Calculated properties

When a Si atom (in a molecule with no bond to the surface; bonded to O and 3 C) of intact adsorbed SiMe3(OEt) on α-cristobalite SiO₂(101) surface with 4.9 single silanol groups per nm² (adsorbate coverage of 0.61 per nm²) is calculated with r2SCAN on r2SCAN+rVV10 geometries, the atoms-in-molecules (AIM) charge on Si in the ground state is 2.90 e, the Si Bader charge (core-hole state, incl. hole charge) is 2.16 e and the ΔN_Bader of the adsorbate (core-hole state minus ground state, overestimates charge transfer) is 0.05.

We ran r2SCAN on r2SCAN+rVV10 geometries on a surface Si atom (bonded to 3 Si, and to Si of the adsorbate; 0.2 Å below the adsorbate-free surface's top heavy atom) beside the adsorbed product of the step SiMe3Cl → SiMe3* + Cl* on bare Si(100) slab with p(2×2) dimer buckling (adsorbate coverage of 0.85 per nm²) (remark: the product may have lower forms) and found that its atoms-in-molecules (AIM) charge on Si in the ground state is -0.12 e and its Si Bader charge (core-hole state, incl. hole charge) is -1.45 e.

We ran r2SCAN on r2SCAN+rVV10 geometries on a Si atom (in C4H12NSi; bonded to 2 H and N, and to N of the surface) of the adsorbed product of the step N-H* + SiH2(NHtBu)2 → N-SiH2(NHtBu)* + tBuNH2 on NH₂- and NH-covered beta-phase Si₃N₄(0001) (6.0 and 6.0 per nm², respectively) (adsorbate coverage of 0.67 per nm²) (remark: the product may have lower forms) and found that its atoms-in-molecules (AIM) charge on Si in the ground state is 2.87 e, its Si Bader charge (core-hole state, incl. hole charge) is 2.46 e and its ΔN_Bader of the adsorbate (core-hole state minus ground state, overestimates charge transfer) is 0.33.

We ran r2SCAN on r2SCAN+rVV10 geometries on a surface Si atom (bonded to 4 Ni and Si, and to O of the adsorbate; 0.2 Å above the adsorbate-free surface's top heavy atom; one of 2 alike) beside reacted H2O2 (split into 2 × OH (on Si)) on clean NiSi(010) (Pnma setting, b the shortest axis) (adsorbate coverage of 0.89 per nm²) (remark: the thin slab distorts; the surface is metastable, as it has a lower form; other products may be lower) and found that its atoms-in-molecules (AIM) charge on Si in the ground state is 1.13 e, its Si Bader charge (core-hole state, incl. hole charge) is 0.47 e and its range (max − min) of Si 2p3/2 shifts over like atoms in the initial-state approximation is 0.14 eV.

When a surface Si atom (bonded to 3 Co and Si, and to Si of the adsorbate; level with the adsorbate-free surface's top heavy atom) beside intact adsorbed SiF2 on bare CoSi2(111), ending in a Si-Co-Si trilayer (coverage 0.91 per nm²) is calculated with r2SCAN on r2SCAN+rVV10 geometries, the atoms-in-molecules (AIM) charge on Si in the ground state is 0.43 e and the Si Bader charge (core-hole state, incl. hole charge) is -0.59 e.